Simulation summary

| crystal | system | functional | remark | segregation energy relative to a substitutional site in bulk NiAl (negative = favorable segregation) [eV] |
|---|---|---|---|---|
| Co substituting for Ni at the Σ5 (210)[001] symmetric tilt grain boundary in CsCl-type NiAl | substituting for Ni 0.3 Å from the boundary plane, one solute atom per 0.73 nm² | r2SCAN | not checked against measurements | 0.22 |
| tungsten substituting for aluminum at the coincidence interface of NiAl(110) with body-centered cubic tantalum (110) | most strongly compressed Al site, area per solute 0.70 nm², surface cells matched 2:3, θ = 0°, ε(Ta) = 0.1% and 0.1% | r2SCAN | not checked against measurements; an idealized interface, with no sites tried inside the Ta | -0.09 |